Computed values

We ran r2SCAN+rVV10 on a freestanding (110)-oriented rutile TiO₂ (P42/mnm) film 6 cation layers thick (2×1 cell, bare, 2 Al and 1 V_O per 38 Å² cell with Al substituted for Ti, dopants in the middle layers) (remark: not checked against measurements) and found that its solution energy (taking up corundum and giving off rutile TiO2) is 0.983 eV per Al and its abs. change in face-to-face E_vac offset (doped vs. undoped) is 0.34 eV.
When a freestanding (111)-oriented monoclinic HfO₂ (P21/c) thin film with a thickness of 6 cation layers (unpassivated, 49 Å² cell containing 2 Al_Hf and 1 oxygen vacancy, dopants in the first cation layer at the surface) is calculated with LDA on r2SCAN+rVV10 geometries (remark: not checked against measurements), the ΔE_sol vs. corundum and monoclinic HfO₂ is 0.721 eV per Al and the doping-induced shift of the dopant-side vacuum level relative to the far-side vacuum level is 0.21 eV.